Calculated properties

According to r2SCAN + dilute-defect thermodynamics, TiSi [#62] (0.2 at.% excess Ti) (remark: this method missed its lab check on diffusion in compounds; a lower path may exist) has an Arrhenius activation energy of Db for the Si antisite-vacancy pair at 300 °C, including defect formation and migration of 13.05 eV.